Calculations on alpha-SnO (space group P4/nmm) with TM yield a density of states within about 0.4 eV of the Fermi level of 0.059 states/eV per atom.

With DFT-r2SCAN, we obtain for Cd substituting for Mg (next to 4 Mg and 12 Ni) in Mg3YNi8 (space group R3m) (1 in 12) a density of states within about 0.4 eV of the Fermi level of 0.883 states/eV per atom.

With DFT-PBEsol, we obtain for Mg3La2YAg3 (space group Amm2) a density of states within about 0.4 eV of the Fermi level of 0.929 states/eV per atom.

With DFT-HSE06, we obtain for MoSi2-type Cr2Al a density of states within about 0.4 eV of the Fermi level of 0.468 states/eV per atom.

Calculations on Ti3Re8Al (space group P3m1) with LAK yield a density of states within about 0.4 eV of the Fermi level of 0.711 states/eV per atom.

With DFT (LDA), we obtain for orthorhombic AgCuIn4 (space group Fmmm) a density of states within about 0.4 eV of the Fermi level of 0.357 states/eV per atom.

With BEEF-vdW, we obtain for tetragonal Ta2Ru5Co (space group P4/mmm) a density of states within about 0.4 eV of the Fermi level of 1.168 states/eV per atom.

Calculations on Cl(Te) in monoclinic La3RuTe (space group C2/m) (1 out of 6) with r²SCAN+rVV10+SOC (remark: doubtful: the cells may differ in a second way, such as a distortion that only some of them made, so their differences needn't come from the stated change) yield a density of states within about 0.4 eV of the Fermi level of 0.704 states/eV per atom.

With DFT-PBEsol, we obtain for Sn substituting for Ge in Cu2GeS2Se (space group Imm2) (1 in 5) a density of states within about 0.4 eV of the Fermi level of 0.107 states/eV per atom.

With r²SCAN+D3(BJ)-ATM+SOC, we obtain for Sn(Al) (4-fold site) in orthorhombic Sr3Pd2Al9 (space group Immm) (Sn doping level: 3.7%) (remark: doubtful: the cells may differ in a second way, such as a distortion that only some of them made, so their differences needn't come from the stated change) a density of states within about 0.4 eV of the Fermi level of 0.350 states/eV per atom.

With r²SCAN-L, we obtain for Hf(Ti) (5-fold site) in tetragonal Ti2Ge (space group P4/nmm) (1 out of 16) a density of states within about 0.4 eV of the Fermi level of 0.860 states/eV per atom.

Calculations on hexagonal TaNbCN (space group P63mc) with TM yield a density of states within about 0.4 eV of the Fermi level of 0.312 states/eV per atom.